Simulation summary

We ran HSE12s+SOC on CaLiZrIn [F-43m, #216] and found that its calculated energy gap is 0.00 eV. When Ir₂PtNi [I-4m2, #119] (+1.5% biaxial strain in the (001) plane, other dimensions held) is calculated with WC, the calculated energy gap is 0.00 eV. We ran HSE06 on Pb₃CdTe₄ [Pmmm, #47] (+2% biaxial strain in the (001) plane, other dimensions held) and found that its calculated energy gap is 0.21 eV. When Ag₂MnPbTe₄ [I-42m, #121] is calculated with HSE06, the calculated energy gap is 0.00 eV. We ran HSE06 on Ga₂MoWO₈F₂ [P-4m2, #115] and found that its calculated energy gap is 4.84 eV. When InB3N4 [P-43m] (+2% biaxial strain in the (111) plane) is calculated with HSE06, the calculated energy gap is 4.49 eV. We ran PBEsol+D3(BJ) on zinc blende CdSe [F-43m, #216] and found that its calculated energy gap is 0.45 eV. In the lab, it shows a band gap of 1.7 eV (zincblende, 300 K). When L12 PtNi3 [Pm-3m] (+2% biaxial strain in the (110) plane) is calculated with PBEsol, the calculated energy gap is 0.00 eV.